DFT results

ordered ZnTe0.5Se0.5 (space group P-4m2), mobile electrons
functional: PBEsol on HSE06 bands+SOC
drift mobility μ_d at T = 300 K: 920 cm²/Vs
μ_w (300 K): 48 cm²/Vs
carrier diffusion coefficient at 300 K: 24 cm²/s
carrier momentum relaxation time τ_m at T = 300 K: 79 fs
acoustic phonon contribution to resistivity (to the nearest 5%): 0.00
300 K effective mass for conductivity calculations: 0.15 mₑ

ordered Ge0.25Si0.75 (space group P-4m2), mobile electrons
functional: PBEsol on HSE06 bands
a-axis drift mobility (300 K): 1400 cm²/Vs
drift mobility μ_c along c at T = 300 K: 3500 cm²/Vs

B3 AlP, mobile electrons
functional: PBEsol on HSE06 bands
remark: The power factor isn't converged with the carriers' mesh of wavevectors
drift mobility μ_d at T = 300 K: 610 cm²/Vs
μ_w (300 K): 390 cm²/Vs
carrier diffusion coefficient at 300 K: 16 cm²/s
carrier momentum relaxation time τ_m at T = 300 K: 120 fs
acoustic phonon contribution to resistivity (to the nearest 5%): 20
300 K effective mass for conductivity calculations: 0.33 mₑ

In7AlP8 (space group F-43m), electrons
functional: PBEsol on HSE06 bands
drift mobility μ_d at T = 300 K: 3100 cm²/Vs
μ_w (300 K): 110 cm²/Vs
carrier diffusion coefficient at 300 K: 80 cm²/s
carrier momentum relaxation time τ_m at T = 300 K: 210 fs
acoustic phonon contribution to resistivity (to the nearest 5%): 0.00
300 K effective mass for conductivity calculations: 0.12 mₑ

1T-SnSe2, mobile electrons
functional: PBEsol on HSE06 bands
a-axis drift mobility (300 K): 100 cm²/Vs
drift mobility μ_c along c at T = 300 K: 75 cm²/Vs

1T-ZrSe2 (space group P-3m1), holes
functional: PBEsol on HSE06 bands+SOC
a-axis drift mobility (300 K): 71 cm²/Vs
drift mobility μ_c along c at T = 300 K: 95 cm²/Vs

InS (space group Pnnm), holes
functional: PBEsol on HSE06 bands
remark: The mobility isn't shown to be converged with the carriers' mesh of wavevectors
drift mobility μ_d at T = 300 K: 72 cm²/Vs
μ_w (300 K): 76 cm²/Vs
carrier diffusion coefficient at 300 K: 1.9 cm²/s
carrier momentum relaxation time τ_m at T = 300 K: 24 fs
300 K effective mass for conductivity calculations: 0.58 mₑ
total density-of-states effective mass at 300 K: 1.0 mₑ

chalcopyrite MgSiAs2 (space group I-42d), mobile electrons
functional: PBEsol on HSE06 bands
drift mobility μ_d at T = 300 K: 530 cm²/Vs
μ_w (300 K): 110 cm²/Vs
carrier diffusion coefficient at 300 K: 14 cm²/s
carrier momentum relaxation time τ_m at T = 300 K: 110 fs
acoustic phonon contribution to resistivity (to the nearest 5%): 15
300 K effective mass for conductivity calculations: 0.35 mₑ

chalcopyrite AgAlTe2, mobile electrons
functional: PBEsol on HSE06 bands+SOC
drift mobility μ_d at T = 300 K: 1400 cm²/Vs
μ_w (300 K): 74 cm²/Vs
carrier diffusion coefficient at 300 K: 36 cm²/s
carrier momentum relaxation time τ_m at T = 300 K: 120 fs
acoustic phonon contribution to resistivity (to the nearest 5%): 5
300 K effective mass for conductivity calculations: 0.15 mₑ

hexagonal CdTe, mobile electrons
functional: PBEsol on HSE06 bands+SOC
drift mobility μ_d at T = 300 K: 1500 cm²/Vs
μ_w (300 K): 48 cm²/Vs
carrier diffusion coefficient at 300 K: 39 cm²/s
carrier momentum relaxation time τ_m at T = 300 K: 92 fs
acoustic phonon contribution to resistivity (to the nearest 5%): 0.00
300 K effective mass for conductivity calculations: 0.11 mₑ

Hf1 Se3 (space group P21/m), p-type transport
functional: PBEsol on HSE06 bands+SOC
drift mobility μ_d at T = 300 K: 65 cm²/Vs
μ_w (300 K): 56 cm²/Vs
carrier diffusion coefficient at 300 K: 1.7 cm²/s
carrier momentum relaxation time τ_m at T = 300 K: 22 fs
acoustic phonon contribution to resistivity (to the nearest 5%): 5
300 K effective mass for conductivity calculations: 0.61 mₑ

wurtzite GaN, p-type transport
functional: PBEsol on HSE06 bands+SOC
a-axis drift mobility (300 K): 67 cm²/Vs
drift mobility μ_c along c at T = 300 K: 49 cm²/Vs

CuBSeS (space group Cc), holes
functional: PBEsol on HSE06 bands+SOC
remark: Along at least one direction, the mobility isn't converged; The power factor isn't converged with the carriers' mesh of wavevectors
drift mobility μ_d at T = 300 K: 690 cm²/Vs
μ_w (300 K): 330 cm²/Vs
carrier diffusion coefficient at 300 K: 18 cm²/s
carrier momentum relaxation time τ_m at T = 300 K: 170 fs
300 K effective mass for conductivity calculations: 0.43 mₑ
total density-of-states effective mass at 300 K: 0.61 mₑ

alpha-Al2O3 (space group R-3c), p-type transport
functional: PBEsol on HSE06 bands+SOC
a-axis drift mobility (300 K): 8.0 cm²/Vs
drift mobility μ_c along c at T = 300 K: 15 cm²/Vs

rock-salt MgSe (space group Fm-3m), p-type transport
functional: PBEsol on HSE06 bands+SOC
drift mobility μ_d at T = 300 K: 27 cm²/Vs
μ_w (300 K): 49 cm²/Vs
carrier diffusion coefficient at 300 K: 0.70 cm²/s
carrier momentum relaxation time τ_m at T = 300 K: 14 fs
acoustic phonon contribution to resistivity (to the nearest 5%): 10
300 K effective mass for conductivity calculations: 0.92 mₑ

moissanite-6H (SiC), mobile electrons
functional: PBEsol on HSE06 bands
drift mobility μ_d at T = 300 K: 430 cm²/Vs
μ_w (300 K): 980 cm²/Vs
carrier diffusion coefficient at 300 K: 11 cm²/s
carrier momentum relaxation time τ_m at T = 300 K: 120 fs
acoustic phonon contribution to resistivity (to the nearest 5%): 20
300 K effective mass for conductivity calculations: 0.51 mₑ

anatase TiO2, mobile electrons
functional: PBEsol on HSE06 bands
remark: The power factor isn't converged with the carriers' mesh of wavevectors
a-axis drift mobility (300 K): 260 cm²/Vs
drift mobility μ_c along c at T = 300 K: 42 cm²/Vs